Computed values

## OH-terminated amorphous SiO2 (4.1 OH nm⁻²), reaction O-H* + AlMe2(OiPr) → O-AlMe(OiPr)* + CH4 (AlMe2(OiPr) = isopropoxodimethylaluminium) at a full inhibitor layer of bis(dimethylamino)dimethylsilane (bound by SiMe2(NMe2)2 + H* → SiC4H12N* + C2H7N; 2.1 per nm²), surface cell area 1.45 nm², p = 10 Pa
transition-state theory on r2SCAN+rVV10 results
remark: not checked against measurements; one patch of a glass that a learned potential made; the slab has a lower form; with estimated vibrations
log10(ν / s⁻¹) of the reaction out of the adsorbed state at 250 °C: 13.9
log10 of the rate constant from the adsorbed state in s⁻¹ at 250 °C: 1.6